compound & symmetry & system & method & result & expt. \\
\hline
intermetallic BaCa$_8$Pd & P$\bar{3}$1m & - & r²SCAN & smallest principal plasma frequency ħω_p 2.39 eV; ω$_p$,mid/ω$_p$,max (principal values) 0.93; integrated solar absorptance A$_{sol}$ of an optically flat surface 30 %; luminous transmittance in daylight (10 nm film) 60 %; localized surface plasmon resonance quality factor −ε$_1$/ε$_2$ at 633 nm 1.63; reflectance at 633 nm 74 % & - \\
lead oxide Pb$_2$O$_3$ & Pnma & - & HSE & calculated direct band gap 2.62 eV; density 8.46 g/cm^3; energy above the lowest-energy combination of other phases 55 meV/atom & Pb2O3 (monoclinic, P21/c): density = 10.05 g/cm³ \\
cesium copper selenide CsCu$_3$Se$_3$ & P6$_3$/mcm & (10$\bar{1}$2)-oriented surface & r2SCAN+rVV10 & specific surface energy 0.17 J m⁻² & - \\
K2Ag2Au & Immm & - & r²SCAN & density 5.80 g/cm^3; energy above the lowest-energy combination of other phases 18 meV/atom; cohesive energy per atom 2.30 eV/atom; Fermi-level density of states 0.23 per eV per atom & - \\